First-principles data

AlRu6Si (P4/mmm) / WC / density of states within about 0.2 eV of the Fermi level: 1.598 states/eV per atom
NiFeAs (P-62m), spins up-up-down / r2SCAN / density of states within about 0.2 eV of the Fermi level: 0.491 states/eV per atom / spin polarisation near the Fermi level: -10.62 % / largest spin moment on one atom: 2.922 μB
Ti4InSiC2 (P-6m2) / LDA / density of states within about 0.2 eV of the Fermi level: 0.383 states/eV per atom
TiCoCuNi (F-43m), on the lattice of TiCoCuAl / PBEsol / density of states within about 0.2 eV of the Fermi level: 1.336 states/eV per atom / mean Fermi velocity: 1.706 10⁵ m/s / spin polarisation near the Fermi level: -22.64 % / elastic constant C11: 66.30 GPa / elastic constant C12: 133.2 GPa / elastic constant C44: 81.10 GPa
Al2NiRu4W (R-3m), +2.4% biaxial strain in the (10-10) plane / HSEsol / density of states within about 0.2 eV of the Fermi level: 0.474 states/eV per atom
Gd2AgZn (P4/mmm), -1% biaxial strain in the (001) plane / r2SCAN / density of states within about 0.2 eV of the Fermi level: 0.735 states/eV per atom / mean Fermi velocity: 3.417 10⁵ m/s / spin polarisation near the Fermi level: 17.71 % / largest spin moment on one atom: 6.956 μB / energy relative to the unstrained cell: 1.495 meV/atom / mean in-plane stress, positive in tension: -0.799 GPa
Ti3STe5 (P3m1) / r2SCAN+D3(BJ) / density of states within about 0.2 eV of the Fermi level: 0.405 states/eV per atom
Ni3AlZn2Ga (C2/m), -2.4% biaxial strain in the (010) plane, other dimensions held / vdW-DF-cx / density of states within about 0.2 eV of the Fermi level: 0.475 states/eV per atom
PdCoV6 (Pm-3) / PBEsol / density of states within about 0.2 eV of the Fermi level: 1.283 states/eV per atom
Sn2ZnNiU2 (P-6m2), +1% biaxial strain in the (0001) plane / PBEsol / density of states within about 0.2 eV of the Fermi level: 1.355 states/eV per atom / spin polarisation near the Fermi level: 29.58 % / energy relative to the unstrained cell: 1.091 meV/atom / mean in-plane stress, positive in tension: 1.321 GPa
AgSc2CSn (P4/mmm) / PBEsol / density of states within about 0.2 eV of the Fermi level: 0.405 states/eV per atom / shear modulus (Hill average): 60.83 GPa / Young's modulus (Hill average): 153.3 GPa / elastic constant C11: 217.7 GPa / elastic constant C12: 47.97 GPa / elastic constant C13: 60.73 GPa
ZnFeLa2O6 (R-3) / MGGAC / density of states within about 0.2 eV of the Fermi level: 0.142 states/eV per atom / spin polarisation near the Fermi level: 100 % / largest spin moment on one atom: 3.640 μB